According to r2SCAN, a (001)-oriented ZrGe3 surface in Cmcm (5.7 Å thin film) has a vacuum work function of 4.46 eV.
At the optB88-vdW level, a (010)-oriented Pd5Au surface in C2/m (16.6 Å thin film) shows a vacuum work function of 4.97 eV.
At the r2SCAN level, a (10-10) film of La6GaSb2 (about 15 Å thick (on the ordered crystal's own axes), with Y for the outermost La) shows a vacuum work function of 2.98 eV.
At the r2SCAN level, a (10-10)-oriented NiAs-type AlP surface (12.4 Å thin film) shows a vacuum work function of 5.86 eV.
According to HISS, a (0001)-oriented MnNi3 surface in P63/mmc (8.1 Å thin film) has a vacuum work function of 4.07 eV.
According to WC, the (110) surface of Ca2Sn2AsP in P4mm (5.9 Å film) has a vacuum work function of 3.86 eV.
According to r2SCAN, a (10-10)-oriented Mg6Ir2Rh surface in P-3m1 (7.8 Å thin film) has a vacuum work function of 3.76 eV.
At the HSE06 level, the (100) surface of MnFe2B in I-4 (8.3 Å film) shows a vacuum work function of 4.09 eV.
According to HSE06, a (11-20)-oriented ZrNbCAs surface in P-3m1 (6.7 Å thin film) (remark: doubtful: the differences between the cells may be largely numerical noise or rounding) has a vacuum work function of 3.96 eV.
At the HSE06 level, a (10-10)-oriented NiCu2 surface in P-3m1 (10.8 Å thin film) shows a vacuum work function of 4.50 eV.
According to r2SCAN, a (001)-oriented IrIn2O6 surface in Pnnm (17.4 Å thin film) has a vacuum work function of 4.97 eV.
At the HISS level, the (010) surface of Sr5Si4 in C2/m (4.8 Å film) shows a vacuum work function of 2.40 eV.
According to PBEsol, a (100)-oriented KNi2Sb2P2 surface in Immm (6.3 Å thin film) has a vacuum work function of 3.93 eV.
At the HSE06 level, a (100)-oriented Nb4Ru5Ir surface in P-1 (8.9 Å thin film) shows a vacuum work function of 4.14 eV.
At the r2SCAN+D3(BJ) level, a free-standing 2D crystal of VPt2S4Te2 in C2/m (N = 2 layers) (remark: doubtful: the cells may differ in a second way, such as a distortion that only some of them made, so their differences needn't come from the stated change) shows a vacuum work function of 5.17 eV.
At the rVV10 level, a free-standing 2D crystal of Zr2TaSnSe8 in Pm (N = 2 layers) (remark: doubtful) shows a vacuum work function of 5.58 eV.
According to PBEsol, the (100) surface of Nb2In5 in P4/mbm (15.0 Å film) has a vacuum work function of 4.21 eV.
According to N12, the (101) surface of FeRh3Al2 in P4/mmm (8.4 Å film) has a vacuum work function of 3.92 eV.
At the r2SCAN level, a (110)-oriented CaLa4Ag5 surface in P4/mmm (10.5 Å thin film) shows a vacuum work function of 2.85 eV.
According to PBEsol, a (110) film of ZrTiO4 (about 7 Å thick ({100} on the underlying tetragonal axes), with Se for the outermost O) has a vacuum work function of 5.32 eV.
At the HSE03 level, a (10-10)-oriented ZrPo surface in P63/mmc (16.3 Å thin film) shows a vacuum work function of 3.58 eV.
According to HSE06, a (311)-oriented L12 TaIr3 surface in Pm-3m (4.7 Å thin film) has a vacuum work function of 4.88 eV.
At the TM level, a (001) film of Sr2TcO4 (about 13 Å thick) shows a vacuum work function of 2.00 eV.
According to rev-vdW-DF2, a (110)-oriented ZnGaBi surface in F-43m (13.9 Å thin film) (remark: doubtful) has a vacuum work function of 4.25 eV.
According to r2SCAN, the (100) surface of In2AlSb3 in Pmmn (10.0 Å film) has a vacuum work function of 4.26 eV.
According to r2SCAN+rVV10, a (110)-oriented FeNi5 surface in P4/mmm (5.2 Å thin film) has a vacuum work function of 4.95 eV.
According to r2SCAN, a (100)-oriented HfNi2B2 surface in I4/mmm (8.5 Å thin film) has a vacuum work function of 4.47 eV.
According to LDA, a (110)-oriented InGaAs2 surface in Amm2 (8.7 Å thin film) has a vacuum work function of 4.49 eV.
According to LDA, a (100) thin film of CaZn2Al2 (ca. 8 Å thick) has a vacuum work function of 4.00 eV.
According to r2SCAN, a (100)-oriented Ni4Cu3Zn surface in I4/mmm (9.9 Å thin film) (remark: doubtful: the cells may be in different spin or electronic states, so their differences needn't come from the stated change) has a vacuum work function of 4.98 eV.
At the TM level, a (101)-oriented BaScSi surface in P4/nmm (8.0 Å thin film) shows a vacuum work function of 3.41 eV.
According to PBEsol, a (101)-oriented rutile MoO2 surface in P42/mnm (5.2 Å thin film) has a vacuum work function of 4.41 eV. In the lab, MoO2 (P21/c) shows a work function of 5.9 eV (photoemission spectroscopy).